* Mn6Al5Si6 [No. 139]: r²SCAN+rVV10 formation enthalpy -0.32 eV atom⁻¹
* Cr23C6-type Fe23B6 [Fm-3m]: r2SCAN magnetic moment per atom 1.97 μ_B/atom
* LiScIrP [No. 216]: r²SCAN with the gap of HSE06, with independent particles film extinction coefficient at 365 nm 1.82, n_film(365 nm) 3.46
* SiB4O8 [No. 5]: r2SCAN Debye sound velocity 7.18 km s⁻¹, longitudinal sound velocity along the fastest direction 12.32 km s⁻¹, lowest elastic wave velocity along any direction 5.82 km s⁻¹, polycrystalline specific acoustic impedance ρv_L 29.6 MRayl, Cahill's glass limit of the phonon thermal conductivity at 300 K 1.77 W/(m·K)